DFT results

Compound; Case; Method; Result
CrOCl; sheet; GGA-PBEsol; electron affinity 4.90 eV
M-TaYO4 (110) surface; 14.2 Å film; PET-OMat-S (machine-learned potential); surface energy σ 1.01 J m-2